Simulation summary

compound  case  theory  remark  mean ICOHP of the intact back bonds to Ge before the modification (surface O bonded to 1 H of the added atoms) [eV]  mean ICOHP of the intact back bonds to Ge after the modification (surface O bonded to 1 H of the added atoms) [eV]
rutile-type GeO2(110) slab with 2.8 HBr per nm² adsorbed on its originally bare surface  in-plane supercell area: 1.07 nm2  r2SCAN+rVV10  from a provisional projection; sensitive to the slab's thickness  -7.64  -5.34